With r2SCAN+rVV10, we obtain for Ra2LaI2Br5 (space group P2_1/m) a volume of 36.4 Å³ per atom.